Computed values

At the BEEF-vdW level, a Mn substitutional on Pt (Mn_Pt) in intermetallic TaPtCuZn (space group F4̄3m) (1 in 8) (remark: doubtful: it includes the strain energy of another functional's geometry) shows a substitution energy of 1.7 eV.